First-principles data

r²SCAN+D3(BJ) gives Pb at the Al position in BeGaAlSe4 [No. 82] (1 out of 8) (remark: doubtful: it includes the strain energy of another functional's geometry) an energy of substitution of 2.60 eV.